formula & symmetry & case & functional & result \\
\hline
molybdenum & Im-3m, no. 229 & pair of substitutional Cu and Cl atoms on the Mo sublattice, 108-site supercell, pair separation 2.87 Å, lattice-site separation 3.15 Å, 4 common host neighbors & r2SCAN meta-GGA & relaxation volume change ΔV_rel on pairing 0.2 Å³; maximum host-atom displacement 0.05 Å; Cu Bader charge -0.39 e; d_min(Cu-Mo) 2.65 Å; offset Δr(Cu) from the lattice site 0.21 Å; Cl Bader charge -0.80 e \\
ruthenium aluminide & Pm-3m, no. 221 & C-O interstitial pair, CsCl prototype, 108-site cell, d = 4.21 Å, non-overlapping host neighbour shells, C neighbours: 2 Al + 4 Ru, O neighbours: 2 Al + 2 Ru & r2SCAN meta-GGA & relaxation volume change ΔV_rel on pairing 0.3 Å³; maximum host-atom displacement 0.43 Å; C Bader charge -1.52 e; d_min(C-Al) 1.93 Å; O Bader charge -1.44 e; d_min(O-Al) 1.81 Å \\
Ru (ruthenium metal) & P63/mmc & F-H complex (off-center substitutional F at the Ru site, interstitial H), 96-site supercell, 3.98 Å apart, sharing 1 host neighbour, F beside 3 Ru, H beside 6 Ru & r2SCAN meta-GGA & relaxation volume change ΔV_rel on pairing -0.3 Å³; maximum host-atom displacement 0.05 Å; F Bader charge -0.68 e; d_min(F-Ru) 2.14 Å; offset Δr(F) from the lattice site 0.68 Å; H Bader charge -0.20 e \\
copper dialuminide & I4/mcm, no. 140 & substitutional Mn-Mn pair on Cu sites, θ-type cell of 96 sites, r = 4.31 Å (site-to-site 4.24 Å), 2 common host neighbours, ↑↓ moments & r2SCAN meta-GGA & relaxation volume change ΔV_rel on pairing 0.4 Å³; maximum host-atom displacement 0.04 Å; Mn Bader charge -1.78 e; d_min(Mn-Cu) 2.42 Å; offset Δr(Mn) from the lattice site 0.03 Å \\
Cu & Fm-3m & Co-Co pair (Co on Cu's site), 108-site supercell, 3.58 Å apart, on lattice sites 3.57 Å apart, sharing 4 host neighbours, parallel moments & r2SCAN meta-GGA & relaxation volume change ΔV_rel on pairing -0.1 Å³; maximum host-atom displacement 0.01 Å; Co Bader charge 0.20 e; d_min(Co-Cu) 2.53 Å; offset Δr(Co) from the lattice site 0.01 Å \\